First-principles data

Calculations on tricesium hexafluoroaluminate [Fm-3m] with PET-MAD-S 1.6 (machine-learned potential) yield a ΔHf of -3.43 eV atom⁻¹. With PBEsol, we obtain for LaCoAs₂ [P4/nmm] a ΔHf of -0.91 eV atom⁻¹. With optPBE-vdW, we obtain for Sc₂AlNbO₇ [C2/m] (C2/m order with 0% unlike pairs) a ΔHf of -3.31 eV atom⁻¹. Calculations on ordered Zr₀.₂Ti₀.₈N [I4/mmm] with PBEsol yield a ΔHf of -1.88 eV atom⁻¹. With HSE06, we obtain for Ti2Fe2Rh2AlGa [P-4m2] a ΔHf of -0.67 eV atom⁻¹. Calculations on W₃Ir [Pm-3n] with HSE06 (remark: doubtful: it includes the strain energy of another functional's geometry) yield a ΔHf of 0.02 eV atom⁻¹. With MS0, we obtain for Ta2NbS6 [P-31m] (remark: doubtful: it includes the strain energy of another functional's geometry) a ΔHf of -0.99 eV atom⁻¹. Calculations on Sr2Cu2CdO2Se2 [I4/mmm] with PBEsol yield a ΔHf of -1.33 eV atom⁻¹.